Pt6Rh29Ta5 (space group No. 187) by PBEsol => ΔHf -0.30 eV atom⁻¹
Cl6In8S5Se (space group No. 8) by r2SCAN+rVV10 => ΔHf -0.92 eV atom⁻¹
Pt3Sn (space group P-6m2) by PBEsol => ΔHf -0.34 eV atom⁻¹ [lab value: Pt3Sn (phase not stated): formation enthalpy = -200 kJ/mol]
O48Pb16PdTi11Zr4 (space group No. 107) by r2SCANh => ΔHf -2.46 eV atom⁻¹
LiSbSr2Te (space group No. 194) by r2SCAN+rVV10 => ΔHf -1.49 eV atom⁻¹
AgBr4Y (space group No. 65) by HSEsol => ΔHf -1.53 eV atom⁻¹
Tl2(CN2)3 (space group R-3c) by HSE06 => ΔHf 0.51 eV atom⁻¹
BCoRu2Ti (space group No. 127) by r2SCAN => ΔHf -0.49 eV atom⁻¹
F5ISc2 (space group No. 123) by r2SCAN => ΔHf -3.75 eV atom⁻¹
SbSe4Te (space group No. 10) by r2SCAN+D4 => ΔHf -0.08 eV atom⁻¹
Hf12Ti35P (space group Amm2) by r2SCAN => ΔHf -0.01 eV atom⁻¹
MnO12Sr3Ti4 (space group No. 137) by r2SCAN+U => ΔHf -3.25 eV atom⁻¹
Zr2TeO6 (space group P21/c) by r2SCAN => ΔHf -2.83 eV atom⁻¹
C2MoTa (space group No. 194) by r2SCAN => ΔHf -0.20 eV atom⁻¹
Ta2Si2N5 (space group P63/mmc) by r2SCAN => ΔHf -1.23 eV atom⁻¹
Li2GdHfNb20O32 (space group P1) by r2SCAN => ΔHf -2.52 eV atom⁻¹
IrMg6O36V11 (space group No. 8) by r2SCAN => ΔHf -2.53 eV atom⁻¹
Sc3B3NH (space group R-3m) by r2SCAN => ΔHf -1.18 eV atom⁻¹
Re8Te8Se8AtCl31 (space group P1) by HSE06+D3 => ΔHf -0.65 eV atom⁻¹
TiCoSi (space group F-43m) by r2SCAN => ΔHf -0.54 eV atom⁻¹
O4SbSn (space group No. 65) by r2SCAN+rVV10 => ΔHf -1.60 eV atom⁻¹
AlBiTa6 (space group No. 123) by r2SCAN => ΔHf -0.06 eV atom⁻¹
Sr3SiO5 (space group P4/ncc) by r2SCAN => ΔHf -3.22 eV atom⁻¹
In2SeS2 (space group Cc) by r2SCAN+rVV10 => ΔHf -0.71 eV atom⁻¹
O14V2W3 (space group No. 11) by r2SCAN+D4 => ΔHf -2.39 eV atom⁻¹
GeMn3Zr2 (space group No. 194) by r2SCAN => ΔHf -0.38 eV atom⁻¹
Ba3Bi4Hf4K5O24 (space group No. 215) by LDA => ΔHf -2.47 eV atom⁻¹
CsSc13In12Hf5Se36 (space group P2/m) by r2SCAN+rVV10 => ΔHf -1.43 eV atom⁻¹
C2In2Zr3 (space group No. 166) by r2SCAN => ΔHf -0.72 eV atom⁻¹
AlCo6Ge (space group No. 123) by r2SCAN => ΔHf -0.13 eV atom⁻¹
CaTe (space group P63/mmc) by r2SCAN+rVV10 => ΔHf -1.75 eV atom⁻¹ [lab value: CaTe (NaCl type, Fm-3m): formation enthalpy = -65 kcal/mol (298 K)]
BCo12Ir12Mn2 (space group No. 143) by r2SCAN => ΔHf 0.00 eV atom⁻¹